Simulation summary

1. θ-Al2O3 (No. 12): GW (G₀W₀@r2SCAN) calculated least direct gap 8.44 eV, quasiparticle weight at valence top 0.81, quasiparticle weight at conduction bottom 0.86; vs measured: Al2O3 (α, R-3c): band gap = 8.8 eV (direct)
2. C12H14Cl2N2Sn (No. 14): DFT-HSE06 calculated least direct gap 3.62 eV, calculated band gap with spin-orbit coupling 3.58 eV, calculated least direct gap with spin-orbit coupling 3.62 eV